DFT results

1. Pd2GeSi [Pmc21, no. 26]: PET-OMAD-S (machine-learned potential) formation energy -0.56 eV/atom
2. CuPt-type Ga2AsSb: AM05 (remark: doubtful: it includes the strain energy of another functional's geometry) formation energy -0.20 eV/atom
3. Zr2MoWGe4Si4 [Pmc21, no. 26], 2/2 superlattice: PET-OMAD-S (machine-learned potential) formation energy -0.35 eV/atom
4. Ba4BiSb [I4mm], 1 + 1 superlattice: PBEsol formation energy -0.86 eV/atom
5. PdNiSe4 [P2/m, no. 10]: PBEsol formation energy -0.32 eV/atom
6. In3PAsSb [Imm2]: r2SCAN formation energy -0.30 eV/atom
7. VCoCuAl [P4mm]: r2SCAN (remark: doubtful: it includes the strain energy of another functional's geometry) formation energy -0.20 eV/atom
8. LiSbSe2 [Pmmn, no. 59]: PBE formation energy -0.63 eV/atom
9. LaCeCu2Sn2 [P-3m1, no. 164], 1/1 superlattice: PBE (remark: doubtful: it includes the strain energy of another functional's geometry) formation energy -0.51 eV/atom
10. InGaSbAs [R3m, no. 160]: PBEsol formation energy -0.16 eV/atom
11. MgTe [Fm-3m, no. 225]: SevenNet-l3i5 (machine-learned potential) formation energy -0.79 eV/atom; vs measured: MgTe (wurtzite (B4), P63mc): formation enthalpy = -208 kJ/mol (298 K)
12. NaLiAl2S4 [P3m1, no. 156], 3/3 superlattice: PBEsol (remark: doubtful: it includes the strain energy of another functional's geometry) formation energy -1.04 eV/atom